DFT results

We ran r²SCAN on r²SCAN+rVV10 geometries on a free-standing (011) slab of monoclinic (P21/c) ZrO$_{2}$ with 8 cation layers (with 4 H2O taken up on each face per 38 Å² cell) (remark: not checked against measurements; some molecules are loosely bound and turn easily; sensitive to the arrangement of H) and found that its magnitude of the vacuum-level offset between the two faces is 0.01 eV.
We ran r²SCAN+rVV10 on a free-standing wurtzite (P6_3mc) AlN(10-10) slab with 6 cation layers (2×1 cell, with 1 H2O taken up on each face per 31 Å² cell) (remark: not checked against measurements; sensitive to the arrangement of H) and found that its magnitude of the vacuum-level offset between the two faces is 0.00 eV and its shift in bulk-based ionization potential from the bare-slab value (averaged over both surfaces) is -1.50 eV.
We ran LDA on r²SCAN+rVV10 geometries on a free-standing (011) slab of monoclinic (P21/c) HfO$_{2}$ with 8 cation layers (with 2 H2O taken up on each face per 37 Å² cell) (remark: not checked against measurements; sensitive to the arrangement of H) and found that its magnitude of the vacuum-level offset between the two faces is 0.01 eV.
We ran r²SCAN+rVV10 on a free-standing (01-12) film of 8 cation layers cut from α (corundum, R-3c) Al2O3 (indexed on a 4.8 × 4.8 × 13.0 Å cell, with 1 H2O taken up on each face per 24 Å² cell) (remark: not checked against measurements; sensitive to the arrangement of H) and found that its magnitude of the vacuum-level offset between the two faces is 0.01 eV and its shift in bulk-based ionization potential from the bare-slab value (averaged over both surfaces) is -0.24 eV.
We ran PBEsol on r²SCAN+rVV10 geometries on a free-standing (100) film of 6 cation layers cut from β (C2/m) Ga2O3 (indexed on a 12.2 × 3.0 × 5.8 Å cell, 2×1 cell, with 1 NH3 taken up on each face per 35 Å² cell) (remark: not checked against measurements; sensitive to the arrangement of H) and found that its magnitude of the vacuum-level offset between the two faces is 0.00 eV.
We ran r²SCAN+rVV10 on a free-standing (-111) film of 5 cation layers cut from monoclinic (P21/c) Hf0.5Zr0.5O2 (Hf and Zr in alternate planes, with 4 × (O replaced by NH) on each face per 44 Å² cell) (remark: not checked against measurements; sensitive to the arrangement of H) and found that its magnitude of the vacuum-level offset between the two faces is 0.43 eV and its shift in bulk-based ionization potential from the bare-slab value (averaged over both surfaces) is -2.01 eV.
We ran r²SCAN on r²SCAN+rVV10 geometries on a free-standing (0001) film of 4 cation layers cut from hexagonal (P-3m1) La2O3 (indexed on a 3.9 × 3.9 × 6.1 Å cell, 2×2 cell, with 7 H2O taken up on each face per 53 Å² cell) (remark: not checked against measurements; the film left that phase as it relaxed, and what it became depends on the search; the phase may yet survive in DFT; some molecules are loosely bound and turn easily; sensitive to the arrangement of H) and found that its magnitude of the vacuum-level offset between the two faces is 0.00 eV.
When c-CeO$_{2}$(110) (fluorite, Fm-3m, free-standing slab, 8 cation layers) (with 2 H2O taken up on each face per 42 Å² cell) is calculated with PBEsol on r²SCAN+rVV10 geometries (remark: not checked against measurements; sensitive to the arrangement of H), the magnitude of the vacuum-level offset between the two faces is 0.00 eV.